We ran BLYP+D3(BJ) on the (0001) surface of ilmenite-type MgSnO3 (space group R-3) (19.0 Å film) (remark: doubtful: it includes the strain energy of another functional's geometry) and found that its surface energy is 1.59 J/m².